Computed values

PBEsol gives stillwellite-type calcium borophosphate a ΔHf of -2.77 eV atom⁻¹.

Measurements on HfSi (Pnma) find a formation enthalpy of -142 kJ/mol (298 K). r2SCAN predicts that orthorhombic HfSi (hafnium monosilicide) (space group No. 65) has a ΔHf of -0.45 eV atom⁻¹.

PET-OMat-S (machine-learned potential) predicts that SrRh2Si2 (space group I4/mmm) has a ΔHf of -0.90 eV atom⁻¹.

rMS-RPBEl predicts that SrMg5Pb2O (space group Cm) has a ΔHf of -0.57 eV atom⁻¹.

PET-OMat-S (machine-learned potential) predicts that Pb3MgS4 (space group Pmm2) has a ΔHf of -0.71 eV atom⁻¹.

PBEsol gives monoclinic Ni₃GeSe₄ (space group No. 7) a ΔHf of -0.20 eV atom⁻¹.

r2SCAN gives MnCo2PdNi4 (space group P-4m2) (remark: doubtful: the cell isn't fully relaxed) a ΔHf of -0.04 eV atom⁻¹.

PBEsol predicts that Sn4N5 (space group C2/m) has a ΔHf of 0.30 eV atom⁻¹.

SCAN+rVV10 predicts that C42H24N16Te2 (space group P-1) has a ΔHf of 0.17 eV atom⁻¹.

PBEsol predicts that ScTi2AsO6 (space group R3) has a ΔHf of -2.59 eV atom⁻¹.

SevenNet-l3i5 (machine-learned potential) predicts that trigonal Mo₃TaS₅Te₃ (space group No. 156) (remark: doubtful: it includes the strain energy of another functional's geometry) has a ΔHf of -0.62 eV atom⁻¹.

vdW-DF-C09 gives tetragonal CdPbTe₂ (space group No. 123) (remark: doubtful: it includes the strain energy of another functional's geometry) a ΔHf of -0.08 eV atom⁻¹.

HSE06 predicts that rhombohedral Ni₃Ca₂P (space group No. 166) (remark: doubtful: it includes the strain energy of another functional's geometry) has a ΔHf of -0.38 eV atom⁻¹.

HSE06 gives CoPt3Ni4 (space group C2/m) (remark: doubtful: it includes the strain energy of another functional's geometry) a ΔHf of -0.31 eV atom⁻¹.

PBEsol gives TaMnIrNi (space group Pmmm) a ΔHf of -0.38 eV atom⁻¹.

BEEF-vdW gives rhombohedral Bi₂ScS₄ (space group No. 166) (remark: doubtful: it includes the strain energy of another functional's geometry) a ΔHf of -0.79 eV atom⁻¹.